We ran r2SCAN meta-GGA on Pt4B3(110) in No. 15 (top layer B, then Pt and Pt) and found that its work function φ is 5.24 eV.

When a missing silver atom in Ag2BeSnSe4 in No. 121 is calculated with r2SCAN+rVV10 with HSE06 band edges, the ε(0/-) − E_v is 0.05 eV and the E_c − ε(0/-) is 0.67 eV.

We ran r2SCAN meta-GGA on PrO(111) in No. 225 (top layer O, then Pr) and found that its work function φ is 3.74 eV.

When Pd migration by the interstitial mechanism in ZrO2 (monoclinic, charge +2) is calculated with HSE06 hybrid DFT (remark: this method missed its lab check), the activation energy for migration in the (1 0 0) plane is 3.54 eV.

We ran r2SCAN with HSE06 band edges on Ga vacancy in GaAlP2 in R3m (in the growth that favours it most) (remark: further charges may be stable) and found that its formation energy at the VBM for charge state +3 is 1.99 eV, its formation energy at the VBM for charge state +2 is 2.09 eV, its formation energy at the VBM for charge state +1 is 2.44 eV, its formation energy at the VBM for charge state 0 is 3.88 eV, its formation energy at the VBM for charge state -1 is 4.56 eV and its formation energy at the VBM for charge state -2 is 5.81 eV.

When phosphorus interstitial migration in zincblende CdTe (charge state -1) is calculated with RPA+ on HSE06's orbitals (remark: In r2SCAN, at the highest saddle, a mostly filled level lies 0.28 eV above the host's conduction edge, so with that method's gap the defect may not hold this charge there; this method missed its lab check), the migration energy for three-dimensional diffusion is 0.59 eV.

We ran r2SCAN+rVV10 with HSE06 band edges on antisite silicon on the selenium sublattice in SiSe2 in No. 140 (remark: further charges may be stable) and found that its number of singly occupied orbitals in the 0 charge state is 0.00 and its number of singly occupied orbitals in the -1 charge state is 1.

We ran r2SCAN+rVV10 with HSE06 band edges on fluorine at the oxygen position in Pd(IO3)2 in No. 61 (Wyck. 8c, x/a = 0.24, y/b = 0.72, z/c = 0.29) and found that its ε(+/0) − E_v is 1.28 eV, its E_c − ε(+/0) is 1.57 eV, its ε(0/-) − E_v is 1.60 eV and its E_c − ε(0/-) is 1.25 eV.

We ran r2SCAN meta-GGA on Y3Cu2(001) in No. 65 (top layer half a layer of Y, then YCu2) and found that its change in distance of the outermost Y atoms from the slab midplane on relaxation is -0.21 Å.

When C on O's site next to C on O's site in α-Al2O3 in R-3c is calculated with PBE0 (remark: C_O–C_O(+8) may not be converged; C_O–C_O(+6) may not be converged; the host may rearrange around C_O–C_O(+8); a level of C_O–C_O may be missing), the ε(8+/6+) − E_v is 0.69 eV.

When HfFeP(101) in No. 62 (top layer HfP, then Hf) is calculated with r2SCAN meta-GGA, the γ_surf is 2.20 J/m2.

When nickel at the silicon position in zincblende Ge0.5Si0.5 is calculated with r2SCAN with HSE06 band edges (remark: further charges may be stable), the number of singly occupied orbitals in the -1 charge state is 1.

We ran r2SCAN meta-GGA on La2AuSn2(010) in No. 12 (top layer La2AuSn2, then La2AuSn2) and found that its change in distance of the outermost La atoms from the slab midplane on relaxation is -0.14 Å and its change in distance of the outermost Au atoms from the slab midplane on relaxation is -0.17 Å.

When AmPd2Pt3 in No. 191 is calculated with r2SCAN meta-GGA, the E_form is -0.57 eV per atom.

When fluorine at the tellurium position in ordered Cd0.5Zn0.5Te in No. 8 (2a (0.68, 0, 0.53)) is calculated with r2SCAN+rVV10 with HSE06 band edges, the ε(+/-) − E_v is 0.94 eV and the E_c − ε(+/-) is 0.90 eV.

We ran r2SCAN meta-GGA on Rb3NaTiO4(100) in No. 14 (top layer Rb, then O) and found that its γ_surf is 0.32 J/m2.